We ran ωB97M-V/SMD//B3LYP-D4 with no outer waters on aqueous [TaF3(OH)2(H2O)] (octahedral, singlet) and found that its lowest Wiberg bond order from Ta to F is 0.64, its highest Wiberg bond order from Ta to F is 0.74, its lowest Wiberg bond order from Ta to hydroxide is 0.91, its highest Wiberg bond order from Ta to hydroxide is 1.06 and its Wiberg bond order from Ta to water is 0.35.